Formula	Case	Theory	Remark	C 1s XPS peak position on a Fermi-referenced binding-energy scale calibrated with one measured line [eV]
Mo(110) (clean surface)	C atom (bonded to 3 H and C) of intact adsorbed Si(nPr)Cl3, coverage 0.89 × 10¹⁴ cm⁻²	RPBE ΔSCF on r2SCAN+rVV10 geometries	its lab check passed, but had no case like this; at best metastable, as a reacted form is lower	284.88